Computed values

1. CrGaRuV (F-43m, #216), (110) face, d_slab = 8.4 Å: WC (remark: doubtful) work function Φ 4.5 eV
2. BeAg2SnSe4 (I-4), (100) surface, 14.7 Å film: r2SCAN+rVV10 (remark: doubtful: the k-mesh, or the interpolation on it, may be too coarse) work function Φ 5.5 eV
3. Ni2ScZr (Fm-3m, #225), (110) face, d_slab = 8.9 Å: DFT-PBEsol work function Φ 3.6 eV
4. Al4GePt (P4/mmm, #123), (101) face, d_slab = 10.3 Å: r2SCAN+SOC (remark: doubtful) work function Φ 4.0 eV
5. CaCuGa2Pt (P4/nmm, #129), (100) face, d_slab = 4.3 Å: SG4 work function Φ 3.1 eV
6. NbNi3, thin film exposing the (0001) face, t ≈ 13 Å, outermost Nb atoms replaced with V: DFT-PBEsol work function Φ 5.0 eV
7. N2Zr3 (R-3c, #167), (0001) face, d_slab = 5.2 Å: optB88-vdW work function Φ 4.2 eV
8. Sr2Cu (I4/mmm), (110) surface, 8.0 Å film: mBEEF work function Φ 2.6 eV
9. C2Mo2NbW (P2_1, #4), (001) face, d_slab = 12.1 Å: SOGGA work function Φ 3.9 eV
10. C2Hf4N3Zr (I4mm, #107), (110) face, d_slab = 4.6 Å: DFT-PBEsol work function Φ 3.0 eV
11. CaRh2GeP (I4mm), (100) surface, 8.0 Å film: DFT-PBEsol work function Φ 4.1 eV
12. Ni3Sb (I4/mmm, #139), (100) face, d_slab = 7.3 Å: DFT-r2SCAN work function Φ 4.7 eV
13. GePd2Sc2 (C2/c, #15), (100) face, d_slab = 8.5 Å: r2SCAN+D3(BJ)+SOC work function Φ 3.2 eV
14. CoGeSc2Si (C2/m, #12), (001) face, d_slab = 8.3 Å: DFT (LDA) work function Φ 3.6 eV
15. GaNb (I4_1/amd, #141), (001) face, d_slab = 4.9 Å: DFT (LDA) work function Φ 4.0 eV
16. Ba3Ti2O6 (I4/mmm), (101) surface, 11.7 Å film: DFT-HSE06 work function Φ 2.0 eV